- Pb2NiO3F (P4/nmm, #129): DFT (PBEsol) (remark: doubtful) volume 13.7 A^3/atom
- NaBiW2Se8 (C2/m, #12): DFT (PBEsol) volume 25.3 A^3/atom
- Sc2AsSe (Pmmn): PET-MAD-S 1.6 (machine-learned potential) volume 20.5 A^3/atom
- Rh2CoAl2 (I4/mmm): HSE06 hybrid DFT (remark: doubtful: the cell isn't fully relaxed) volume 13.8 A^3/atom
- Cd3Zn4SSe6 (Cm, #8): DFT (PBEsol) volume 24.2 A^3/atom
- Nb2Mo3Se10 (Cm, #8), under 2 GPa: rVV10 volume 20.9 A^3/atom
- Pb2CdZnSe4 (Pmmm, #47): r2SCAN meta-GGA volume 25.4 A^3/atom
- Sc2In2C (R-3m, #166): r2SCAN meta-GGA volume 20.2 A^3/atom
- Mg5HgS4Se2 (P3m1): HSE06 hybrid DFT volume 24.3 A^3/atom
- ScZr8 (P6/mmm): r²SCAN+SOC volume 23.1 A^3/atom
- SnGeSeTe (R3m, #160): rVV10 volume 29.2 A^3/atom
- Mg8Al (I4/mmm): r2SCAN meta-GGA volume 21.8 A^3/atom
- Ba2TlNbO6 (C2/m, #12): MACE-MPA-0 (machine-learned potential) volume 15.7 A^3/atom
- Ti3Pd4Si4 (Immm): HSE06 hybrid DFT volume 14.8 A^3/atom
- Ta8Pt (I4/mmm): EAM (force field) volume 17.9 A^3/atom
- Hg3SeTe2 (I-4m2, #119): Stillinger-Weber (force field) volume 31.8 A^3/atom
- Pb3MgHg2Te6 (Cmmm, #65), under 8 GPa: MACE-MPA-0 (machine-learned potential) volume 27.9 A^3/atom
- Co4Ni3Ga (I4/mmm, #139): DFT (PBEsol) volume 10.7 A^3/atom
- Ca2Rh (I4/mmm, #139): HSE06 hybrid DFT volume 27.3 A^3/atom
- V3Ta2Al (P4/mmm): HSE06 hybrid DFT volume 15.2 A^3/atom
- Nb5MoCo4 (P4/mmm, #123): r2SCAN meta-GGA volume 14.6 A^3/atom
- Sc5PSe4 (I4/m, #87), uniaxial strain ε = +1.6% along [100]: r2SCAN meta-GGA volume 20.4 A^3/atom
- Hf3SSe3Te2 (Cm), -2.25% uniaxial strain along [010]: rev-vdW-DF2 volume 25.9 A^3/atom
- TiMoAs2 (Pmc21, #26), uniaxial strain ε = +1% along [001]: SOGGA volume 16.1 A^3/atom